First-principles data

Ba2SrAl2As4 in C2/m, no. 12, n-type conduction by r²SCAN with spin–orbit coupling (remark: The undoped crystal's own electrons and holes change the coefficient by 10 μV/K or more up to 10¹⁸ per cm³ at 600 K and up to 10¹⁹ at 900 K, and the second set's often at heavier doping and lower temperature too. Those values hang on the gap, and on giving electrons and holes the same relaxation time. r2SCAN usually makes a gap too narrow. HSE06 gives these bands a gap of 0.76 eV) => Seebeck coefficient at 300 K (doping 1e+18 per cm³) -398 μV/K, Seebeck coefficient at 300 K (doping 1e+19 per cm³) -209 μV/K, Seebeck coefficient at 300 K (doping 1e+20 per cm³) -73 μV/K
MgMo2O4 in Fd-3m, no. 227 by PBEsol+U => highest polar longitudinal frequency 653 cm-1
PtCr2O8 in C2/m by r²SCAN+rVV10 => theoretical least direct gap 1.37 eV, theoretical band gap with spin-orbit coupling 1.00 eV
BaAg2S2 in P-3m1, no. 164 by r²SCAN with spin–orbit coupling => undoped Seebeck coefficient with scattering by density of states (900 K) -752 μV/K
CaI2 in P-3m1, no. 164 by r²SCAN+rVV10 => highest phonon frequency 229 cm-1, highest longitudinal phonon frequency at gamma 229 cm-1, mean phonon frequency 103 cm-1, Debye temperature of the mean phonon frequency 198 K, widest phonon gap 59 cm-1, zero point energy 19.2 meV/atom
BaBiSe2F in P4/nmm, no. 129 by HSE06 with spin–orbit coupling => undoped Seebeck coefficient with scattering by density of states (300 K) -740 μV/K, undoped Seebeck coefficient with scattering by density of states (600 K) -440 μV/K, undoped Seebeck coefficient with scattering by density of states (900 K) -331 μV/K
Ba3Mn2S7 in I4/mmm, no. 139, at 300 K by r2SCAN meta-GGA => frequency below which heat is carried in 100 nm grains (50%) 59 cm-1, frequency below which heat is carried in 100 nm grains (90%) 196 cm-1
zinc-blende BP in F-43m, no. 216 by HSE06 with spin–orbit coupling => undoped Seebeck coefficient with scattering by density of states (900 K) 72 μV/K